Computed values

Y-Fe-Ag compound Y3FeAg (P21/m, no. 11); r2SCAN meta-GGA; cell length a: 8.334 angstrom; cell length b: 3.807 angstrom; length of lattice vector c: 8.434 angstrom; mass density: 5.743 g/cm³; avg. NN distance rNN: 2.749 angstrom; angle between the a and c axes of the conventional cell: 111.5 °